With PBEsol, we obtain for a Ni dopant on a Rh site (7-fold site) in Rh5Nb4As5 (space group C2) (substituted fraction x = 1/10) a calculated largest eigenvalue gap in the neighborhood of the Fermi level of 0.798 eV and a calculated energy of the lowest unoccupied state relative to the highest occupied state of 0.000 eV. Calculations on Ga8P3As4Sb (space group Pm) with GW (G₀W₀@r2SCAN) yield a calculated largest eigenvalue gap in the neighborhood of the Fermi level of 1.316 eV and a calculated energy of the lowest unoccupied state relative to the highest occupied state of 1.316 eV. Calculations on P substituting for N in CaHfN2 (space group R-3m) (1 in 14) with HISS yield a calculated largest eigenvalue gap in the neighborhood of the Fermi level of 1.666 eV and a calculated energy of the lowest unoccupied state relative to the highest occupied state of 1.666 eV. With r2SCANh, we obtain for LaKSiS4 (space group P2_1) a calculated largest eigenvalue gap in the neighborhood of the Fermi level of 3.787 eV and a calculated energy of the lowest unoccupied state relative to the highest occupied state of 3.787 eV. With RS-DDH, we obtain for a neutral O vacancy (site 1 of 4) in monazite-type CaSO4 (space group P21/c) (24-atom cell) a calculated largest eigenvalue gap in the neighborhood of the Fermi level of 8.516 eV and a calculated energy of the lowest unoccupied state relative to the highest occupied state of 8.516 eV. Calculations on Cl substituting for O in Sr3ScCrO6 (space group R-3c) (1 in 24) with HSE06 (remark: not the ground state) yield a calculated largest eigenvalue gap in the neighborhood of the Fermi level of 1.540 eV, a calculated energy of the lowest unoccupied state relative to the highest occupied state of 1.458 eV, a net spin magnetization integrated over the cell of 11 μB and a largest atomic spin magnetic moment of 2.554 μB. With HISS, we obtain for Cu2AgAsS4 (space group I-42m) a calculated largest eigenvalue gap in the neighborhood of the Fermi level of 1.712 eV and a calculated energy of the lowest unoccupied state relative to the highest occupied state of 1.712 eV. With r2SCAN+rVV10, we obtain for a neutral Rb self-interstitial in MnRb2Se2 (space group Ibam) (simulation box of 30 atoms) (remark: not the ground state; doubtful: the moment doesn't fit the electron count, so bands are partly filled on this k-mesh) a calculated largest eigenvalue gap in the neighborhood of the Fermi level of 1.718 eV and a calculated energy of the lowest unoccupied state relative to the highest occupied state of 0.000 eV. Calculations on Sr3GeSe4 (space group Pmn21) with MN15 yield a calculated largest eigenvalue gap in the neighborhood of the Fermi level of 3.994 eV and a calculated energy of the lowest unoccupied state relative to the highest occupied state of 3.994 eV. With HSE06, we obtain for V substituting for Mo (site 3 of 3) in a sheet of W2Mo3S2Se8 (1 in 6) a calculated largest eigenvalue gap in the neighborhood of the Fermi level of 1.349 eV, a calculated energy of the lowest unoccupied state relative to the highest occupied state of 0.201 eV and a largest atomic spin magnetic moment of 0.749 μB. With HSEsol, we obtain for Cd substituting for Na in NaBaGaF6 (space group P312) (1 in 6) a calculated largest eigenvalue gap in the neighborhood of the Fermi level of 5.724 eV, a calculated energy of the lowest unoccupied state relative to the highest occupied state of 1.249 eV, a net spin magnetization integrated over the cell of 1 μB and a largest atomic spin magnetic moment of 0.291 μB. Calculations on a Ni dopant on a Li site (site 1 of 2) in wurtz-kesterite ZnLi2GeSe4 (substituted fraction x = 1/8) with HSE06 yield a calculated largest eigenvalue gap in the neighborhood of the Fermi level of 1.864 eV, a calculated energy of the lowest unoccupied state relative to the highest occupied state of 1.864 eV, a net spin magnetization integrated over the cell of 1 μB and a largest atomic spin magnetic moment of 0.973 μB. As measured, undoped ZnLi2GeSe4 (monoclinic, Pc) has a band gap of 1.86 eV. With MS-PBEl, we obtain for a neutral vacancy on the Se sublattice (site 4 of 6) in Ga2BaSiSe6 (space group P1) (simulation box of 30 atoms) a calculated largest eigenvalue gap in the neighborhood of the Fermi level of 2.353 eV and a calculated energy of the lowest unoccupied state relative to the highest occupied state of 2.353 eV. As measured, undoped Ga2BaSiSe6 (trigonal, R3) has a band gap of 2.88 eV. With DD-r2SCANH, we obtain for InPO4 (space group I4_1/amd) a calculated largest eigenvalue gap in the neighborhood of the Fermi level of 6.965 eV and a calculated energy of the lowest unoccupied state relative to the highest occupied state of 6.965 eV. In the lab, InPO4 (orthorhombic, Cmcm) shows a band gap of 4.5 eV. Calculations on a Ge dopant on an Al site in AlAgSe2 (space group P3m1) (Ge doping level: 11.1%) with r2SCAN+rVV10 yield a calculated largest eigenvalue gap in the neighborhood of the Fermi level of 0.739 eV and a calculated energy of the lowest unoccupied state relative to the highest occupied state of 0.000 eV. As measured, undoped AlAgSe2 (chalcopyrite, I-42d) has a band gap of 2.55 eV. With HSE06, we obtain for a Br dopant on an O site (3-fold site) in beta-B2O3 (space group Cmc2_1) (substituted fraction x = 1/18) a calculated largest eigenvalue gap in the neighborhood of the Fermi level of 4.772 eV, a calculated energy of the lowest unoccupied state relative to the highest occupied state of 2.261 eV, a net spin magnetization integrated over the cell of 1 μB and a largest atomic spin magnetic moment of 0.144 μB. Measurements on undoped B2O3 (amorphous) find an optical gap of 7.2 eV.